First-principles data

Task: estimate the harmonic transition-state theory on RPBE//rev-vdW-DF2 result for the reaction TaCl5* → TaCl4* + Cl* on Al-terminated Al3Ta(110) precovered with 5.0 C2H5 per nm² (1.4 nm² cell) (remark: the layer rearranges into a higher form than its reference, and a lower one may exist; no saddle was found on the path; may be too fast, as any rise to the separated fragments isn't counted).
Answer: decadic logarithm of the reactive sticking coefficient at 300 °C in the absence of blocking by the layer -15.4

Task: estimate the harmonic transition-state theory on RPBE//rev-vdW-DF2 result for the reaction Ti(CH3)Cl3* → TiCl3* + CH3* on Si-terminated C54-TiSi2(111) precovered with 8.8 CH3 per nm² (in-plane cell area 1.36 nm²) (remark: the surface itself rearranges; the layer rearranges into a higher form than its reference, and a lower one may exist; may include a further rebuilding of the surface; only an estimate, as no saddle converged; may be too fast, as any rise to the separated fragments isn't counted).
Answer: decadic logarithm of the reactive sticking coefficient at 300 °C in the absence of blocking by the layer -37.2

Q: What does harmonic transition-state theory on RPBE//rev-vdW-DF2 give for SiH2I2(ad) → SiH2I(ad) + I(ad) on Co/Si-terminated CoSi(100) precovered with 8.5 × 10¹⁴ Cl atoms/cm² (in-plane cell area 1.17 nm²) (remark: the saddle has no imaginary mode on a rigid slab; the surface itself rearranges; the layer rearranges into a higher form than its reference, and a lower one may exist; the barrier may be too low, as DFT didn't follow the whole path)?
A: The decadic logarithm of the reactive sticking coefficient at 300 °C in the absence of blocking by the layer is -41.7.

Q: What does harmonic transition-state theory on r²SCAN+rVV10//rev-vdW-DF2 give for the reaction MoO2I2* → MoOI2* + O* on Mo(110) precovered with 14.3 Al per nm² (1.12 nm² cell) (remark: the same calculation in rev-vdW-DF2 missed its lab check on clean surfaces' barriers; may be too fast, as any rise to the separated fragments isn't counted)?
A: The log10 of the probability of reaction per surface impingement from the gas at 300 °C is 0.0.

Q: What does harmonic transition-state theory on RPBE//rev-vdW-DF2 give for the reaction HI* → H* + I* on Ru(0001) precovered with 1.3 dmpd per nm² (1.59 nm² cell, dmpd: 2,4-dimethylpentadienyl) (remark: any barrier to entering the layer is left out; the saddle is mainly another motion than the bond's breaking)?
A: The decadic logarithm of the reactive sticking coefficient at 300 °C in the absence of blocking by the layer is -3.3.

Task: estimate the harmonic transition-state theory on RPBE//rev-vdW-DF2 result for the reaction AlCpI2* → AlI2* + (Cp)* on Al/Rh-terminated RhAl(110) (remark: the barrier may be far too high, as the path may not begin at the reactant's lowest pose; only an estimate, as no saddle converged).
Answer: log10 of the probability of reaction per surface impingement from the gas at 300 °C -0.9

Q: What does harmonic transition-state theory on RPBE//rev-vdW-DF2 give for the reaction Ti(N(CH3)2)2Cl2* → Ti(N(CH3)2)Cl2* + N(CH3)2* on Al-terminated Al3Ti(110) precovered with 7.1 CH3 per nm² (in-plane cell area 1.4 nm²) (remark: the layer has a lower arrangement that the search missed; the layer rearranges into a higher form than its reference, and a lower one may exist; the search may have missed a lower arrangement of the layer; the layer is metastable; only an estimate, as no saddle converged; may be too fast, as any rise to the separated fragments isn't counted)?
A: The decadic logarithm of the reactive sticking coefficient at 300 °C in the absence of blocking by the layer is -58.1.

Q: What does harmonic transition-state theory on r²SCAN+rVV10//rev-vdW-DF2 give for CH3CH(CH3)OH* → CH3CH(CH3)O* + H* on Ir(111) at a MeCp precoverage of 1.9 nm⁻² (in-plane cell area 1.61 nm²) (remark: the same calculation in rev-vdW-DF2 missed its lab check on clean surfaces' barriers; any barrier to entering the layer is left out; may be too fast, as any rise to the separated fragments isn't counted)?
A: The decadic logarithm of the reactive sticking coefficient at 300 °C in the absence of blocking by the layer is -1.7.

Task: estimate the harmonic transition-state theory on r²SCAN+rVV10//rev-vdW-DF2 result for Si2H6(a) → SiH3SiH2(a) + H(a) on Si-terminated Mo3Si(110) predosed to a coverage of 17.7 F atoms/nm² (in-plane cell area 1.35 nm²) (remark: the same calculation in rev-vdW-DF2 missed its lab check on clean surfaces' barriers; the surface itself rearranges; the layer rearranges into a higher form than its reference, and a lower one may exist).
Answer: decadic logarithm of the reactive sticking coefficient at 300 °C in the absence of blocking by the layer -26.1

Task: estimate the harmonic transition-state theory on rev-vdW-DF2 result for Al(CH3)2Cl* → Al(CH3)Cl* + CH3* over NiAl(110) terminated by Al and Ni, CO precoverage 8.5 nm⁻² (in-plane cell area 0.94 nm²) (remark: this method missed its lab check on clean surfaces' barriers; the barrier may be too high, as the path starts above the reactants' lowest state; any barrier to entering the layer is left out; may be too fast, as any rise to the separated fragments isn't counted).
Answer: decadic logarithm of the reactive sticking coefficient at 300 °C in the absence of blocking by the layer -8.4

Q: What does harmonic transition-state theory on rev-vdW-DF2 give for the SiCl4* → SiCl3* + Cl* step on RhSi(011) with Si termination, MnP prototype, axes b < a < c, and 10.1 F per nm² preadsorbed (in-plane cell area 1.58 nm²) (remark: this method missed its lab check on clean surfaces' barriers; the layer has a lower arrangement that the search missed; the saddle has no imaginary mode on a rigid slab; the surface itself rearranges; counts from the reactant's rearranged layer; the top may be too high, as its layer is in a higher form than the reactant's; may include a further rebuilding of the surface; the saddle is mainly another motion than the bond's breaking; may be too fast, as any rise to the separated fragments isn't counted)?
A: The decadic logarithm of the reactive sticking coefficient at 300 °C in the absence of blocking by the layer is -18.9.

Q: What does harmonic transition-state theory on optB88-vdW//rev-vdW-DF2 give for the dissociation of adsorbed CH3OH into adsorbed CH3O and H on Rh(111) at an EtCp precoverage of 1.9 nm⁻² (in-plane cell area 1.57 nm²) (remark: the same calculation in rev-vdW-DF2 missed its lab check on clean surfaces' barriers; any barrier to entering the layer is left out)?
A: The decadic logarithm of the reactive sticking coefficient at 300 °C in the absence of blocking by the layer is -3.3.

Task: estimate the harmonic transition-state theory on RPBE//rev-vdW-DF2 result for the CoH(PF3)4* → CoH(PF3)3* + PF3* step on Si-terminated CoSi2(111) already holding 2.7 N(CH3)2* per nm² (in-plane cell area 1.49 nm²) (remark: may be too fast, as any rise to the separated fragments isn't counted).
Answer: decadic logarithm of the reactive sticking coefficient at 300 °C in the absence of blocking by the layer -25.4

Q: What does harmonic transition-state theory on r²SCAN+rVV10//rev-vdW-DF2 give for the reaction Al(CH3CH(CH2)CH3)3* → Al(CH3CH(CH2)CH3)2* + CH3CH(CH2)CH3* on Al/Sc-terminated Al3Sc(111) precovered with 2.5 (Cp) per nm² (in-plane cell area 2.03 nm²) (remark: the same calculation in rev-vdW-DF2 missed its lab check on clean surfaces' barriers; the surface itself rearranges; any barrier to entering the layer is left out; may be too fast, as any rise to the separated fragments isn't counted)?
A: The decadic logarithm of the reactive sticking coefficient at 300 °C in the absence of blocking by the layer is -6.2.

Task: estimate the harmonic transition-state theory on rev-vdW-DF2 result for the reaction SiH3CH3* → CH3* + SiH3* on Si-terminated TaSi2(10-12) precovered with 7.9 CH3 per nm² (in-plane cell area 1.53 nm²) (remark: this method missed its lab check on clean surfaces' barriers; the layer has a lower arrangement that the search missed; the barrier may be too high, as the path starts above the reactants' lowest state; the surface itself rearranges; counts from the reactant's rearranged layer; the top may be too high, as its layer is in a higher form than the reactant's; further bonds break past the saddle).
Answer: decadic logarithm of the reactive sticking coefficient at 300 °C in the absence of blocking by the layer -22.7

Q: What does harmonic transition-state theory on RPBE//rev-vdW-DF2 give for chlorine transfer to the surface (SiH2Cl2* → SiH2Cl* + Cl*) on Si-terminated NbSi2(10-12) with an initial Si adatom density of 13.7 nm⁻² (in-plane cell area 1.53 nm²) (remark: the layer has a lower arrangement that the search missed)?
A: The log10 of the probability of reaction per surface impingement from the gas at 300 °C is -13.3.

Task: estimate the harmonic transition-state theory on rev-vdW-DF2 result for the reaction SiH2I2* → SiHI2* + H* on Ni/Si-terminated NiSi(111) precovered with 7.8 Ni per nm² (1.16 nm² cell) (remark: this method missed its lab check on clean surfaces' barriers; the path may rise further; only an estimate, as no saddle converged; further bonds break past the saddle).
Answer: log10 of the probability of reaction per surface impingement from the gas at 300 °C 0.0

Task: estimate the harmonic transition-state theory on rev-vdW-DF2 result for the elementary step WCl5* → WCl4* + Cl* on the Si termination of tetragonal WSi2(112) at 18.5 nm⁻² W precoverage (in-plane cell area 1.24 nm²) (remark: this method missed its lab check on clean surfaces' barriers; the layer is metastable; the saddle is mainly another motion than the bond's breaking; may be too fast, as any rise to the separated fragments isn't counted; further bonds break past the saddle).
Answer: log10 of the probability of reaction per surface impingement from the gas at 300 °C 0.0

Task: estimate the harmonic transition-state theory on RPBE//rev-vdW-DF2 result for the Si2Cl6* → 2 SiCl3* step on MoSi2(112) (tetragonal, Si-terminated) at an F precoverage of 12.1 atoms per nm² (in-plane cell area 1.24 nm²) (remark: the surface itself rearranges; may include a further rebuilding of the surface; only an estimate, as no saddle converged; may be too fast, as any rise to the separated fragments isn't counted).
Answer: decadic logarithm of the reactive sticking coefficient at 300 °C in the absence of blocking by the layer -29.1

Q: What does harmonic transition-state theory on r²SCAN+rVV10//rev-vdW-DF2 give for the reaction Cu(hfac)(vtms)* → Cu(hfac)* + vtms* on Al-terminated θ-CuAl2(001) precovered with 21.9 Cu per nm² (1.83 nm² cell, hfac: hexafluoroacetylacetonate, vtms: vinyltrimethylsilane, SiC5H12) (remark: the same calculation in rev-vdW-DF2 missed its lab check on clean surfaces' barriers; the surface itself rearranges; counts from the reactant's rearranged layer; the layer is metastable; may be too fast, as any rise to the separated fragments isn't counted)?
A: The log10 of the probability of reaction per surface impingement from the gas at 300 °C is 0.0.

Q: What does harmonic transition-state theory on RPBE//rev-vdW-DF2 give for the reaction PtF6* → PtF5* + F* on Si-terminated PtSi(011) (axes b < a < c) precovered with 5.7 Cl per nm² (in-plane cell area 1.58 nm²) (remark: the surface itself rearranges; the layer rearranges into a higher form than its reference, and a lower one may exist; any barrier to entering the layer is left out; no saddle, as the path falls straight to the products; may be too fast, as any rise to the separated fragments isn't counted; further bonds break past the saddle)?
A: The decadic logarithm of the reactive sticking coefficient at 300 °C in the absence of blocking by the layer is 0.0.

Q: What does harmonic transition-state theory on rev-vdW-DF2 give for SiH3N(CH3)2* dissociation to SiH2N(CH3)2* + H* on the (111) face of Si-terminated NiSi2 carrying 5.2 CH2CHCH2 per nm² (in-plane cell area 1.15 nm²) (remark: this method missed its lab check on clean surfaces' barriers; the layer has a lower arrangement that the search missed; the surface itself rearranges; the search may have missed a lower arrangement of the layer; the barrier may be too low, as DFT didn't follow the whole path; may be too fast, as any rise to the separated fragments isn't counted)?
A: The decadic logarithm of the reactive sticking coefficient at 300 °C in the absence of blocking by the layer is -17.4.

Task: estimate the harmonic transition-state theory on RPBE//rev-vdW-DF2 result for the reaction Al(CH3)3* → Al(CH3)2* + CH3* on Al-terminated γ-TiAl(110) precovered with 4.4 N(CH3)2 per nm² (in-plane cell area 1.37 nm²) (remark: the saddle has no imaginary mode on a rigid slab; the layer rearranges into a higher form than its reference, and a lower one may exist).
Answer: decadic logarithm of the reactive sticking coefficient at 300 °C in the absence of blocking by the layer -31.9